HSE06 hybrid DFT gives Mo on the Hf site in monoclinic hafnium oxide (charge 0, spin 1, about C1 symmetry, nucleus: Hf with 7 O at 2.05 to 2.25 Å, 3.42 Å from the atom with the most spin) (remark: hardly checked against measurements for such a metal; the isotropic part lacks core polarization) an isotropic hyperfine coupling constant of ¹⁷⁷Hf of 6.85 MHz and an axial part (A∥ − A_iso)/2 of the ¹⁷⁷Hf hyperfine tensor of 0.30 MHz. PBEsol on HSE06 geometries gives a vacancy on the Si sublattice in hafnon (hafnium silicate) (charge -2, spin 1, about C2 symmetry, nucleus: Hf with 8 O at 1.93 to 2.37 Å, 4.42 Å from the atom with the most spin, mean of 2 alike) (remark: this charge is never the stable one; the isotropic part lacks core polarization) an isotropic hyperfine coupling constant of ¹⁷⁷Hf of 6.81 MHz and an axial part (A∥ − A_iso)/2 of the ¹⁷⁷Hf hyperfine tensor of 0.99 MHz. HSE06 hybrid DFT gives C on the O site in HZO (Pc) (polar orthorhombic phase, Hf and Zr in alternate (001) planes, charge +3, spin 1/2, on the O site with 2 Hf and 2 Zr at a mean 2.19 Å, about C1 symmetry, nucleus: Hf with 7 O at 2.03 to 2.25 Å, 3.2 Å from the atom with the most spin) (remark: the isotropic part lacks core polarization) an isotropic hyperfine coupling constant of ¹⁷⁷Hf of 30.8 MHz and an axial part (A∥ − A_iso)/2 of the ¹⁷⁷Hf hyperfine tensor of 1.91 MHz.